DFT results

Y3Sc3RhSi2 (P-62m, no. 189) by WC => density of states within about 0.2 eV of the Fermi level 1.142 states/eV per atom
ZrNi4Ag (F-43m, no. 216), (001) biaxial strain, ε = +1.2% by MVS => density of states within about 0.2 eV of the Fermi level 0.690 states/eV per atom
CsCl-type RhAl by DFT-LDA => density of states within about 0.2 eV of the Fermi level 0.285 states/eV per atom, mean Fermi velocity 5.519 10⁵ m/s
Y3ZnCu2 (P4/mmm, no. 123) by HSE12 => density of states within about 0.2 eV of the Fermi level 0.444 states/eV per atom
2H-NbS2 (P63/mmc), +3% uniaxial strain along [11-20] by MS-B86bl => density of states within about 0.2 eV of the Fermi level 0.908 states/eV per atom
Si4GeC3 (P-43m, no. 215), (001) biaxial strain, ε = -0.8% by HSE03 => density of states within about 0.2 eV of the Fermi level 0.085 states/eV per atom, energy relative to the unstrained cell 1.705 meV/atom, mean in-plane stress, positive in tension -2.719 GPa
CaLaNiCu (Amm2, no. 38), ε_[001] = -3%, uniaxial by r2SCAN meta-GGA => density of states within about 0.2 eV of the Fermi level 0.715 states/eV per atom, mean Fermi velocity 3.562 10⁵ m/s, energy relative to the unstrained cell 2.167 meV/atom, uniaxial stress, positive in tension -1.081 GPa
BaMgZn2 (Amm2, no. 38) by r2SCAN meta-GGA => density of states within about 0.2 eV of the Fermi level 0.613 states/eV per atom, mean Fermi velocity 5.102 10⁵ m/s, Drude plasma energy (mean over directions) 4.347 eV, resistivity times mean free path, ρλ (mean over directions) 15.67 10⁻¹⁶ Ω m²
Ti2AlSiGe (Imm2, no. 44) by HSE06 hybrid DFT => density of states within about 0.2 eV of the Fermi level 0.352 states/eV per atom, shear modulus (Hill average) 83.67 GPa, Young's modulus (Hill average) 209.3 GPa, Poisson's ratio (Hill average) 0.251, longitudinal speed of sound in a polycrystal 7.200 km/s, transverse speed of sound in a polycrystal 4.154 km/s
Ta6Te3S (Amm2, no. 38), ε_[010] = -2%, uniaxial by HISS+SOC => density of states within about 0.2 eV of the Fermi level 0.421 states/eV per atom
HfNb3Zn4 (I4/mmm, no. 139) by SCAN => density of states within about 0.2 eV of the Fermi level 0.515 states/eV per atom
TaNbVN3 (P-6) by HSE06 hybrid DFT => density of states within about 0.2 eV of the Fermi level 0.144 states/eV per atom
WCuNi2 (I-4m2), on the lattice of WPtNi2 by r2SCAN+rVV10 => density of states within about 0.2 eV of the Fermi level 0.873 states/eV per atom, mean Fermi velocity 2.268 10⁵ m/s, largest spin moment on one atom 0.000 μB
anti-rutile Ti2N, ε_[110] = +1.5%, uniaxial by DFT (PBEsol) => density of states within about 0.2 eV of the Fermi level 0.487 states/eV per atom, energy relative to the unstrained cell 3.235 meV/atom, uniaxial stress, positive in tension 5.604 GPa
SrMgAl4 (P6/mmm), -2% uniaxial strain along [11-20] by mBEEF => density of states within about 0.2 eV of the Fermi level 0.400 states/eV per atom
Ti3HfC2N2 (Cmmm), on the lattice of Ti3NbC2N2 by HSE06 hybrid DFT => density of states within about 0.2 eV of the Fermi level 0.261 states/eV per atom
MoWB (Cmcm), on the lattice of NbWB by optB86b-vdW => density of states within about 0.2 eV of the Fermi level 0.447 states/eV per atom
YCo2P2 (I4/mmm, no. 139) by r2SCAN+rVV10 => density of states within about 0.2 eV of the Fermi level 0.314 states/eV per atom, spin polarisation near the Fermi level 5.00 %, largest spin moment on one atom 0.846 μB
FePd (I41/amd), +1% biaxial strain in the (001) plane by OFR2 => density of states within about 0.2 eV of the Fermi level 0.929 states/eV per atom, mean Fermi velocity 3.085 10⁵ m/s, spin polarisation near the Fermi level -71.26 %, largest spin moment on one atom 2.995 μB, energy relative to the unstrained cell 1.600 meV/atom, mean in-plane stress, positive in tension 2.102 GPa [measured: unstrained FePd (CuAuI type, P4/mmm): ordered moment 2.85 μB (for Fe)]
MgCu4In (F-43m, no. 216) by SG4 => density of states within about 0.2 eV of the Fermi level 0.447 states/eV per atom
SrIrRhSe6 (P312, no. 149) by r2SCAN meta-GGA => density of states within about 0.2 eV of the Fermi level 0.398 states/eV per atom, shear modulus (Hill average) 21.90 GPa, Young's modulus (Hill average) 59.59 GPa, elastic constant C11 123.0 GPa, elastic constant C12 73.82 GPa, elastic constant C13 53.41 GPa
HfTiZrSn (P4mm, no. 99) by r2SCAN meta-GGA => density of states within about 0.2 eV of the Fermi level 1.263 states/eV per atom, mean Fermi velocity 2.521 10⁵ m/s, Drude plasma energy (mean over directions) 3.568 eV, Drude plasma energy (in the basal plane) 3.931 eV, Drude plasma energy (along c) 2.700 eV, resistivity times mean free path, ρλ (mean over directions) 11.95 10⁻¹⁶ Ω m²
C54 TiSi2 (Fddd, no. 70), (010) biaxial strain, ε = +2% by MS2 => density of states within about 0.2 eV of the Fermi level 0.367 states/eV per atom
Cu4Si (Im-3m, no. 229) by DFT (PBEsol) => density of states within about 0.2 eV of the Fermi level 0.260 states/eV per atom, shear modulus (Hill average) 41.55 GPa, Young's modulus (Hill average) 110.8 GPa, elastic constant C11 140.5 GPa, elastic constant C12 96.61 GPa, elastic constant C44 63.64 GPa
SrMnRhP2 (I-4m2, no. 119) by r2SCAN meta-GGA => density of states within about 0.2 eV of the Fermi level 0.473 states/eV per atom, shear modulus (Hill average) 52.72 GPa, Young's modulus (Hill average) 132.8 GPa, elastic constant C11 217.0 GPa, elastic constant C12 73.69 GPa, elastic constant C13 58.37 GPa
HfTi3Ga2N2 (P3m1), on the lattice of HfV3Ga2N2 by r2SCAN+rVV10 => density of states within about 0.2 eV of the Fermi level 0.324 states/eV per atom
NbZn2Al3 (P4/mmm, no. 123) by DFT-LDA => density of states within about 0.2 eV of the Fermi level 0.335 states/eV per atom
L12 Ni3Ge (Pm-3m) by vdW-DF-cx => density of states within about 0.2 eV of the Fermi level 0.596 states/eV per atom, mean Fermi velocity 1.426 10⁵ m/s
NbGa (Cmcm, no. 63) by HSE06 hybrid DFT => density of states within about 0.2 eV of the Fermi level 0.186 states/eV per atom, mean Fermi velocity 4.967 10⁵ m/s, shear modulus (Hill average) 74.59 GPa, Young's modulus (Hill average) 195.3 GPa, Poisson's ratio (Hill average) 0.309, longitudinal speed of sound in a polycrystal 5.724 km/s
Ti4IrZn (P4/mmm) by MS0 => density of states within about 0.2 eV of the Fermi level 0.547 states/eV per atom
Mg2CuI6 (C2/m, no. 12) by r2SCAN+rVV10 => density of states within about 0.2 eV of the Fermi level 0.716 states/eV per atom
La4Sc (R-3m) by rMS-RPBEl => density of states within about 0.2 eV of the Fermi level 1.582 states/eV per atom